Computed values

We ran PET-MAD, on structures that it relaxed and DFT didn't on the (0 0 1) CoBa$_{2}$O$_{4}$ surface in No. 62 (remark: on (001), next to O) and found that its energy of H2's fragments side by side by a learned potential, which relaxed the structures is 0.43 eV. When the (0001) NbTa$_{2}$In$_{2}$Se$_{6}$ surface in No. 155 is calculated with PET-MAD, on structures that it relaxed and DFT didn't (remark: on (0001), next to In), the energy of H2's fragments side by side by a learned potential, which relaxed the structures is 0.80 eV. When the (1 1 1) W$_{3}$TaB$_{4}$ surface in No. 25 is calculated with PET-MAD, on structures that it relaxed and DFT didn't (remark: on the WB side of (111), next to Ta and W), the energy of H2's fragments side by side by a learned potential, which relaxed the structures is -0.67 eV. We ran PET-MAD, on structures that it relaxed and DFT didn't on the (110) surface of alpha-MoSi2 in I4/mmm (remark: on (110), next to Mo and Si) and found that its energy of H2's fragments side by side by a learned potential, which relaxed the structures is -0.52 eV. We ran PET-MAD, on structures that it relaxed and DFT didn't on the (001) surface of LaCoGeN in P4/nmm (remark: on the LaN side of (001), next to La and N) and found that its energy of H2's fragments side by side by a learned potential, which relaxed the structures is -0.57 eV. We ran PET-MAD, on structures that it relaxed and DFT didn't on the (1 1 1) Cu3Au-type Cu$_{3}$Pd surface (remark: on (111), next to Cu and Pd) and found that its energy of H2's fragments side by side by a learned potential, which relaxed the structures is -0.82 eV.